Within r²SCAN, Ag3AuS2 [Ibam] (remark: doubtful: it relaxed to a cell whose proportions differ from the given one's by over 8%) is found to have an E_f of -0.13 eV atom⁻¹.